First-principles data

Calculations on VAs2O6 (P1) with r2SCAN+U yield a modulus of rigidity (G) of 87 GPa and a Young's modulus (Y) of 225 GPa. Calculations on AlPO4 (C2/m) with DFT (r2SCAN) yield an E_form of -2.84 eV/atom. When AlPO4 (phase not stated) is measured, the formation enthalpy is -1733.8 kJ/mol (single crystal, 298 K). With r2SCAN+U, we obtain for triclinic V2PdMgO6 (P-1, triclinic) an E_form of -2.12 eV/atom. Calculations on MnAl2O5 (Cmcm) with a learned potential, quasi-harmonic to first order, on a structure that the potential relaxed and DFT didn't yield an orientationally averaged coefficient of linear thermal expansion α at room temperature from a machine-learned interatomic potential of 5.2 ×10⁻⁶ K⁻¹, an average linear CTE (300–1000 K, MLIP) of 7.1 ×10⁻⁶ K⁻¹, a thermodynamic Grüneisen parameter at room temperature computed with a machine-learned interatomic potential of 1.11, an α_V K_T (300 K, ML potential) of 3.15 MPa/K, a linear thermal expansion coefficient along the a axis at room temperature from a machine-learning potential of 0.3 ×10⁻⁶ K⁻¹ and a linear thermal expansion coefficient along the b axis at room temperature from a machine-learned potential of 7.4 ×10⁻⁶ K⁻¹. With DFT (r2SCAN), we obtain for tetragonal SnTa (I4_1/amd, tetragonal) a volume per atom of 19.6 Å^3/atom. With DFT (PBEsol), we obtain for Y10TiB16O3 (P-3m1) a bulk modulus B_0 of 177 GPa. With r2SCAN+rVV10, we obtain for rhombohedral GaCoSe3 (R-3m, rhombohedral) a calculated E_gap of 0.00 eV. With r2SCAN with spin-orbit coupling in second variation, we obtain for tetragonal Fe6GeSi (P4/mmm, tetragonal) an orbital magnetic moment of the most magnetic atom (r2SCAN) of 0.039 Bohr magnetons. With r2SCAN+rVV10, we obtain for trigonal AlV2As3 (P3, trigonal) a mass density of 5.22 g/cm³, an E_hull (compound itself excluded from the hull) of 130 meV/atom, an energy of cohesion of 4.32 eV/atom and a DOS at the Fermi level of 0.21 per eV per atom. With DFT (r2SCAN), we obtain for tetragonal Cr5B4 (P4/m, tetragonal) a net magnetic moment μ of 0.27 Bohr magnetons per atom. With DFT (r2SCAN), we obtain for a (10-11)-oriented rhombohedral PdMn3F8 surface (R-3, rhombohedral) (remark: may be polar) a surface energy σ of 0.71 J/m². With DFT (r2SCAN), we obtain for the (0001) surface of Sm2Mn2Co15 (R-3m) a surface energy σ of 2.16 J/m². With DFT (r2SCAN), we obtain for a (110)-oriented chalcopyrite MgSiAs2 surface an IP of 5.47 eV. Calculations on trigonal UBi2O6 (P-3m1, trigonal) with r2SCAN+U yield a net magnetic moment μ of 0.00 Bohr magnetons per atom. With DFT (r2SCAN), we obtain for monoclinic IrMnCsH6 (P2_1/c, monoclinic) a calculated minimum direct band gap of 2.36 eV. With r2SCAN+U, we obtain for tetragonal RuCoO4 (I4_1md, tetragonal) a bulk modulus B_0 of 255 GPa.